First-principles data

Compound	Symmetry	Functional	P_sp [μC/cm2]
WO₃	No. 46	r2SCAN+U, at 0 K, by one route	58.7